{"formula": "a free-standing (001) film of 6 cation layers cut from polar orthorhombic (Pca21) HfO2", "case": "polar axis c, 1×2 cell, with 2 × (OH⁻ added on the positive face and H⁺ added on the negative face), doped with 1 Ca for Hf and 1 O vacancy per 52 Å² cell, dopants in the middle layers", "xc": "one-shot HSE06 on r2SCAN+rVV10 orbitals and geometries", "remark": "not checked against measurements", "solution energy (taking up rock-salt CaO and giving off monoclinic HfO2) [eV per Ca]": -0.286}